When the reaction [C6H4N3]* + MoCl5 → Cl* + [C6H4N3]MoCl4 at a full inhibitor layer of benzotriazole (bound by benzotriazole + NH2* → C6H4N3* + NH3; 3.4 per nm²) on non-crystalline Si3N4 with 4.3 surface NH2 and 4.3 surface NH per square nanometer (1.16 nm² surface unit cell) is calculated with HSE06-D3(BJ)//r2SCAN+rVV10 (remark: not checked against measurements; its edge-sharing tetrahedra may be unusually reactive; one patch of a glass that a learned potential made; the slab has a lower form), the reaction energy (from the separated reactants to the adsorbed products) is -0.35 eV and the reaction energy (from the separated reactants to the separated products) is 0.56 eV.
When the reaction 3 IrF6(g) + 19/2 SiH3N(CH3)2(g) → Ir3Si5(s) + 9/2 SiF4(g) + 19/2 HN(CH3)2(g) + 19/2 H2(g) is calculated with ωB97M-V with measured sublimation enthalpies and rev-vdW-DF2's formation energy of the solid (remark: this method missed its lab check), the reaction enthalpy at 298 K is -48.93 eV.
We ran PBE0-D3(BJ)/SMD//B3LYP-D4 with no outer waters on the aqueous conversion of [NbO(OH)2(H2O)3]⁺ (distorted octahedral, singlet) to [NbO(OH)2(H2O)2]⁺ (trigonal bipyramidal, singlet) (balanced by liquid water) (remark: not checked against measurements) and found that its standard Gibbs energy change at 25 °C is 15.3 kJ/mol.
We ran RPBE-D3//r2SCAN+rVV10 on TiCl4 on the bare Ge(111) (2×2) adatom–rest-atom surface (coverage 0.60 per nm², reacted: split into TiCl3 (on Ge) and Cl (on Ge), 1 Ti-Cl bond opened) (remark: the same calculation in r2SCAN+rVV10 missed its lab check; other products may be lower) and found that its reactive adsorption energy from the gas (negative if exothermic) is -0.81 eV.
When Al(CH2CHCH2)(C2H5)(a) → Al(C2H5)(a) + CH2CHCH2(a), CoAl(110), Al/Co termination is calculated with rev-vdW-DF2 (remark: this method missed its lab check), the activation barrier from the adsorbed reactant is 0.18 eV.
We ran scalar-relativistic r2SCAN on an isolated system of one neutral titanium atom and one neutral osmium atom (lowest state found, repulsive part of V(R), classical collision of moving Ti with stationary Os, lab-frame projectile energy) (remark: not checked against measurements) and found that its nuclear stopping cross section (at 125 eV) is 156 eV Å², its nuclear stopping cross section (at 375 eV) is 313 eV Å², its nuclear stopping cross section (at 1252 eV) is 607 eV Å² and its nuclear stopping cross section (at 3755 eV) is 983 eV Å².
We ran transition-state theory on optB88-vdW//r2SCAN+rVV10 on the reaction HfCp(NMe2)3 → C11H22HfN3* + H* (by C-H scission; HfCp(NMe2)3 = (cyclopentadienyl)tris(dimethylamido)hafnium) at a full inhibitor layer of butylphosphonic acid (bound by BuPO3H2 → PC4H10O3* + ½ H2; 5.4 per nm²) on bare W(110) slab (at a gas pressure of 10 Pa, in a 1.48 nm² simulation cell) (remark: not checked against measurements; a surface atom is drawn up, over an unknown barrier; from a constrained structure, not a true saddle; with estimated vibrations) and found that its log10 of the rate constant of the reaction from the adsorbed state in s⁻¹ (250 °C) is -86.3.
When the reaction Ir(C2H4)2Cp(g) + 5/2 CH3CH2OH(g) → Ir(s) + 5/2 CH3CHO(g) + 9/2 C2H4(g) is calculated with RPBE//rev-vdW-DF2 (remark: this method missed its lab check, putting depositions too far uphill), the electronic reaction energy is 1.16 eV, the reaction free energy with each gas at 1 bar (200 °C) is -2.08 eV, the reaction free energy with each gas at 1 bar (300 °C) is -2.66 eV and the reaction free energy with each gas at 1 bar (400 °C) is -3.24 eV.
When gaseous PhNHMe (name: N-methylaniline) is calculated with r2SCAN-D4//ωB97X-D3(BJ), the adiabatic ionization energy is 7.16 eV.
We ran harmonic transition-state theory on RPBE//rev-vdW-DF2 on dissociation of adsorbed AlH2(N(CH3)3) into adsorbed AlH(N(CH3)3) and an adsorbed H atom on the (111) surface of Rh and found that its log10 of the backward rate constant in s⁻¹ (300 °C, per site at unit coverages) is 12.3.
When an In atom (bonded to 5 O; 3.39 Å from the defect) at an O vacancy holding one H (charge +1; as H on metal; the missing O was bonded to 1 In, 1 Ga and 2 Zn; nearest metals Zn at 1.6 Å, In at 2.2 Å, Zn at 2.6 Å, Ga at 3.1 Å and In at 3.4 Å) in a-InGaZnO4 (cooling rate 270 K/ps) is calculated with HSE06 on r2SCAN geometries (remark: such values missed their lab check, which had only other elements; a learned potential made the glass; includes a lasting rearrangement of the glass; the sign means little, as η is near 1), the quadrupole coupling C_Q of ¹¹⁵In is -124 MHz.
When an isolated system of one neutral silicon atom and one neutral strontium atom (lowest potential curve found, separated-atom asymptote set to zero) is calculated with scalar-relativistic MP2 (remark: not checked against measurements), the interaction energy (1.2 Å apart) is 52.26 eV, the interaction energy (1.3 Å apart) is 35.03 eV, the interaction energy (1.4 Å apart) is 23.61 eV, the interaction energy (1.5 Å apart) is 16.06 eV, the interaction energy (1.6 Å apart) is 11.03 eV and the interaction energy (1.8 Å apart) is 5.344 eV.
When SiGe (F-43m) with Bi replacing 3.12% of the Si atoms (7.3×10²⁰ cm⁻³) (chemically ordered alloy, periodic neutral impurities, r2SCAN lattice of the undoped host, spin-orbit coupling neglected) is calculated with LAK on r2SCAN geometries (remark: not checked against measurements), the shift of the valence band edge on doping (aligned at the host's cores) is -0.017 eV, the spectral weight kept by the valence band edge is 98 %, the share of the valence band edge on Bi is 3.1 %, the shift of the conduction band edge on doping (aligned at the host's cores) is -0.087 eV, the spectral weight kept by the conduction band edge is 80 % and the share of the conduction band edge on Bi is 6.3 %.
We ran r2SCAN meta-GGA on the 13 O atoms (those within 4 Å of the defect) at an O vacancy (charge +2; the missing O was bonded to 2 In, 1 Ga and 1 Zn; nearest metals In at 2.1 Å, Ga at 2.2 Å, Zn at 2.5 Å, Zn at 3.6 Å and In at 3.6 Å) in amorphous In-Ga-Zn oxide (In:Ga:Zn = 1:3:2) (remark: not checked against measurements; a learned potential made the glass; without the cell's charged background, about 0.2 eV higher per unit of positive charge) and found that its mean initial-state O 1s binding-energy shift (relative to the same atoms without the defect) is 0.23 eV.
When the aqueous-phase deprotonation reaction [Ru(C3H4N2)(H2O)5]²⁺ → [Ru(C3H4N2)(OH)(H2O)4]⁺ + H⁺ (ligand, in any protonation state: imidazole) is calculated with DLPNO-CCSD(T)/CBS//B3LYP-D4 plus ωB97M-V/SMD solvation with no outer waters and a literature proton hydration energy (remark: the same calculation in ωB97M-V/SMD missed its lab check; the method's mean absolute error on like measurements is 4.4 log units), the pKa at 25 °C is 10.5.
When one Ne atom in amorphous SiOCN with 11% H (modelled as Si40O40N18C10H14) (at one cell's bottleneck, in a ring of 8 Si, 1 C, 2 N and 5 O atoms, centred 2.13 Å from the nearest atom of the undisturbed glass, closest contact Ne to H 2.23 Å, at the transition state) is calculated with r2SCAN+rVV10 (remark: the glass is a bond-switching model), the harmonic wavenumber of the guest with the glass held still (highest mode) is 150 cm-1 and the harmonic wavenumber of the guest with the glass held still (2nd highest mode) is 140 cm-1.
When an In atom (neighbours O at 2.06, 2.08, 2.12, 2.27 and 2.50 Å; nearest metal In at 3.19 Å; 2.26 Å from the defect) at an O vacancy (charge +1; the missing O was bonded to 3 In and 1 Zn; nearest metals In at 2.0 Å, In at 2.3 Å, Zn at 2.4 Å, In at 2.4 Å and Zn at 3.2 Å) in amorphous In-Ga-Zn oxide (In:Ga:Zn = 4:1:1) is calculated with LAK on r2SCAN geometries (remark: a learned potential made the glass; it may ionize in a larger cell; this form is never the stable one in HSE06), the net s spin on the atom (in its PAW sphere) is 0.011 electrons, the net p spin on the atom (in its PAW sphere) is 0.004 electrons and the net d spin on the atom (in its PAW sphere) is 0.005 electrons.
We ran r2SCAN molecular dynamics on the recoil ejection of OH from the surface of α-quartz SiO2(10-10) with 7.6 vicinal silanols per nm² (single trajectory, recoil energy 7.778 eV, whole OH group kicked along the outward surface normal, 1 O–Si bond to the surface, group's O atom 0.01 Å below the topmost atom, 1.31 nm² cell, 0 K) and found that its largest displacement in the slab (as the OH comes clear) is 1.23 Å.
When the reaction Al(CH3CH(CH2)CH3)3* + TiI4* → Al(CH3CH(CH2)CH3)3I* + TiI3* on Al-terminated γ-TiAl(110) is calculated with harmonic transition-state theory on optB88-vdW//rev-vdW-DF2 (remark: the same calculation in rev-vdW-DF2 missed its lab check on barriers; the program warned about an electronic state; close to its periodic image, so may depend on the cell's size; only an estimate, as no saddle converged), the log10 of the backward rate constant in s⁻¹ (300 °C, per site at unit coverages) is -0.5.
We ran rev-vdW-DF2 on r2SCAN+rVV10 geometries on one Ar atom in glassy ZrO2 (single-cell bottleneck, center-to-nearest-atom distance 2.23 Å in the pristine glass, closest approach 2.59 Å between Ar and O) (remark: not checked against measurements; a learned potential made the glass; bonds of the glass change; what the saddle joins is unconfirmed; the barrier is only a lower bound for its path) and found that its barrier to permeation (highest point of the easiest path through the glass, relative to the free gas) is 5.12 eV and its barrier to diffusion (highest point of the easiest path through the glass, relative to the lowest site) is 3.84 eV.
We ran r2SCAN meta-GGA on a Ga atom (neighbours O at 1.87, 1.89, 1.92, 1.97 and 1.99 Å; nearest metal Ga at 2.90 Å; 4.7 Å from the defect) at an O vacancy (charge +1; the missing O was bonded to 3 Ga; nearest metals Ga at 1.7 Å, Ga at 2.1 Å, Ga at 2.4 Å, Ga at 3.2 Å and Ga at 3.4 Å) in non-crystalline Ga2O3 (remark: not checked against measurements; a learned potential made the glass; this method's Ga and In couplings were 30 to 70% too small in two measured radicals; the isotropic part lacks core polarization; this form is never the stable one in HSE06) and found that its isotropic ⁶⁹Ga hyperfine coupling is 158 MHz, its principal ⁶⁹Ga hyperfine value (smallest in size) is 154 MHz, its principal ⁶⁹Ga hyperfine value (middle in size) is 154 MHz and its principal ⁶⁹Ga hyperfine value (largest in size) is 166 MHz.
When the aqueous cleavage of the Si-H bond of Si(SiH3)3-H (a cluster model of silicon) by OH⁻ with N(CH3)4⁺ (3 further explicit waters, etchant at 1 mol/L, its parts already together, associative path) is calculated with ωB97M-V/C-PCM//B3LYP-D4 (remark: this method missed its lab check), the Gibbs energy barrier at 25 °C (largest rise from the reactants or any minimum reached first) is 68.4 kJ/mol and the log10 of the Eyring rate per bond in s⁻¹ (25 °C, 1 mol/L of preassociated etchant) is 0.8.
We ran r2SCAN+rVV10 on a polar o-phase (Pca21) HfO2 (101) film with 8 layers of metal ions and vacuum on both sides (polar axis c, with 1 × (O²⁻ added on the positive face and O²⁻ taken off on the negative face) per 36 Å² cell) (remark: not checked against measurements; includes the effect of the field from its faces' net charge) and found that its excess stress per face along the cell's 5.01 Å edge (positive if tensile) is -0.94 N/m, its excess stress per face perpendicular to the cell's 5.01 Å edge (positive if tensile) is 8.09 N/m and its magnitude of the shear excess stress per face along the cell's 5.01 Å edge is 0.46 N/m.
We ran HSE06-D3(BJ)//r2SCAN+rVV10 on the reaction O-H* + HfCp2Me2 → O-Hf(C5H5)2Me* + CH4 (HfCp2Me2 = bis(cyclopentadienyl)dimethylhafnium) on a-Al2O3 with a surface OH coverage of 7.2 per nm² (1.11 nm² surface unit cell) (remark: r2SCAN+rVV10 missed its lab check on barriers; one patch of a glass that a learned potential made; the slab has a lower form) and found that its transition-state energy (relative to the separated reactants) is -0.78 eV.